Within r2SCAN meta-GGA, B_i at the Si-terminated core of the 90° Shockley partial in C1 Si1 in F-43m (Burgers vector 1/6⟨112⟩, line along ⟨110⟩, glide plane (111), core structure: glide set, with the double-period reconstruction, one defect per 12.3 Å of line) (remark: this method missed its lab check in Si) is found to have a defect–dislocation interaction energy at E$_F$ = E$_g$/2 above the VBM, attraction counted as positive, charge +1 at the core and +3 in bulk of 2.98 eV, a binding energy to the dislocation in charge state +3 (positive = attractive) of 1.38 eV, a binding energy to the dislocation in charge state +2 (positive = attractive) of 2.27 eV and a binding energy to the dislocation in charge state +1 (positive = attractive) of 3.35 eV.